{"compound": "tetragonal Zn2VO4", "space_group": "#91", "method": "DFT (r2SCAN)", "shear elastic modulus [GPa]": 61, "Young's modulus of elasticity [GPa]": 164}
{"compound": "orthorhombic Ba2ThSe4", "space_group": "#55", "method": "r²SCAN+rVV10", "shear elastic modulus [GPa]": 21, "Young's modulus of elasticity [GPa]": 54}
{"compound": "NaV2O4", "space_group": "Pmmn", "method": "r²SCAN+U", "shear elastic modulus [GPa]": 43, "Young's modulus of elasticity [GPa]": 109}
{"compound": "B2 YbCd", "method": "DFT (r2SCAN)", "shear elastic modulus [GPa]": 24, "Young's modulus of elasticity [GPa]": 60}
{"compound": "tetragonal Ta2Ru", "space_group": "#139", "method": "DFT (PBEsol)", "shear elastic modulus [GPa]": 68, "Young's modulus of elasticity [GPa]": 188}
{"compound": "orthorhombic perovskite ScAlO3", "method": "r²SCAN+rVV10", "shear elastic modulus [GPa]": 134, "Young's modulus of elasticity [GPa]": 338, "expt.": "shear modulus 140 GPa (perovskite, isotropic aggregate value)"}
{"compound": "orthorhombic HfZr2N", "space_group": "#20", "method": "DFT (r2SCAN)", "shear elastic modulus [GPa]": 73, "Young's modulus of elasticity [GPa]": 187}
{"compound": "tetragonal Ca2BeN2", "space_group": "#139", "method": "DFT (r2SCAN)", "shear elastic modulus [GPa]": 44, "Young's modulus of elasticity [GPa]": 113}
{"compound": "Nd6IrO12", "space_group": "R-3", "method": "DFT (r2SCAN)", "shear elastic modulus [GPa]": 60, "Young's modulus of elasticity [GPa]": 158}
{"compound": "monoclinic Zn2Sn2SbP3", "space_group": "#5", "method": "r²SCAN+rVV10", "shear elastic modulus [GPa]": 38, "Young's modulus of elasticity [GPa]": 97}
{"compound": "HfH2Te", "space_group": "R-3m", "method": "r²SCAN+rVV10", "shear elastic modulus [GPa]": 28, "Young's modulus of elasticity [GPa]": 71}
{"compound": "α-quartz BeF2", "space_group": "P3121", "method": "r²SCAN+U", "shear elastic modulus [GPa]": 25, "Young's modulus of elasticity [GPa]": 56}
{"compound": "trigonal Mg7Ag2", "space_group": "#164", "method": "DFT (r2SCAN)", "shear elastic modulus [GPa]": 21, "Young's modulus of elasticity [GPa]": 56}
{"compound": "monoclinic AlV3O9", "space_group": "#15", "method": "DFT (r2SCAN)", "shear elastic modulus [GPa]": 35, "Young's modulus of elasticity [GPa]": 85}
{"compound": "Ni2PtGa", "space_group": "P4/mmm", "method": "DFT (r2SCAN)", "shear elastic modulus [GPa]": 91, "Young's modulus of elasticity [GPa]": 239}
{"compound": "tetragonal Pd5ZnP", "space_group": "#123", "method": "DFT (r2SCAN)", "shear elastic modulus [GPa]": 60, "Young's modulus of elasticity [GPa]": 162}
{"compound": "Fe3Rh", "space_group": "Fm-3m", "method": "DFT (r2SCAN)", "shear elastic modulus [GPa]": 87, "Young's modulus of elasticity [GPa]": 230}
{"compound": "hexagonal AlTi4N3", "space_group": "#194", "method": "r²SCAN+rVV10", "shear elastic modulus [GPa]": 166, "Young's modulus of elasticity [GPa]": 397, "expt.": "shear modulus 127 GPa (polycrystal, less than 1 vol% TiN), Young's modulus 310 GPa"}
{"compound": "orthorhombic CaNi2Cu3", "space_group": "#65", "method": "DFT (r2SCAN)", "shear elastic modulus [GPa]": 58, "Young's modulus of elasticity [GPa]": 151}
{"compound": "LiSi2P3", "space_group": "Cc", "method": "r²SCAN+rVV10", "shear elastic modulus [GPa]": 42, "Young's modulus of elasticity [GPa]": 105}
{"compound": "orthorhombic Sc5Si6", "space_group": "#65", "method": "r²SCAN+rVV10", "shear elastic modulus [GPa]": 71, "Young's modulus of elasticity [GPa]": 175}
{"compound": "orthorhombic LiH2PO3", "space_group": "#33", "method": "DFT (r2SCAN)", "shear elastic modulus [GPa]": 16, "Young's modulus of elasticity [GPa]": 41}
{"compound": "tetragonal Cd5SeS4", "space_group": "#82", "method": "DFT (r2SCAN)", "shear elastic modulus [GPa]": 17, "Young's modulus of elasticity [GPa]": 46}
{"compound": "hexagonal Ta3GeC2", "space_group": "#194", "method": "DFT (r2SCAN)", "shear elastic modulus [GPa]": 114, "Young's modulus of elasticity [GPa]": 297}